Computed values

1. Ta3N in P-6m2, No. 187: HISS mean atomic volume 14.6 A^3/atom
2. Ta3Mg in P4/mmm, No. 123: PET-OMAD-S (machine-learned potential) min. optical phonon freq. at Γ (imag. as negative) 108.4 cm⁻¹
3. PbSnSeS in Pmm2, No. 25: LDA mean atomic volume 25.1 A^3/atom
4. A15 Nb3Pt in Pm-3n: HSE06 (remark: doubtful: it includes the strain energy of another functional's geometry) formation energy from the elements -0.51 eV per atom
5. Ca3SrO4 in Cmmm: MACE-MPA-0 (machine-learned potential) mean atomic volume 15.0 A^3/atom
6. Ba4Si3GeO12 in P1, No. 1: rigid-ion Morse (force field) isotropic shear modulus μ (Hill approximation) 19.94 GPa, E_Hill 50.96 GPa, maximum phonon frequency at Γ (simulation cell) 965.2 cm⁻¹, alloy formation enthalpy from the P212121 parent compounds BaSiO3 and BaGeO3 1.500 meV/atom, ν_H 0.278, polycrystalline longitudinal sound velocity 3.819 km s⁻¹
7. Ti2MoPd in P4/mmm: RPA@r²SCAN formation energy from the elements -0.40 eV per atom
8. SrZn3Al4 in P4/mmm, No. 123: HSE06 formation energy from the elements -0.15 eV per atom
9. V6RhSi in Pm-3: rSCAN density of states within about 0.2 eV of the Fermi energy 1.128 states/eV per atom
10. NiAuTe in F-43m, No. 216: vdW-DF3-opt1 bulk modulus B_0 115 GPa
11. RuIrGa2 in P4/mmm, No. 123: AM05 mean atomic volume 13.5 A^3/atom
12. Si5C3Ge2 in I-4m2, No. 119, -1.6% (001) biaxial strain: PBEsol lattice constant a 3.278 Å, c-axis lattice parameter 25.20 Å, crystallographic density D_x 3.946 g/cm^3, mean distance to the closest neighbouring atom 2.032 Å, min. C–1NN distance 1.920 Å, d_max from C to its first coordination shell 1.940 Å